Crystal	Symmetry	Case	Method	Remark	Electronic density of states near the Fermi level (within about 0.4 eV) [states/eV per atom]
rhombohedral MgGa5	R32	Ca at the Mg position (Ca_Mg), doped with 25% calcium	LDA	doubtful	0.368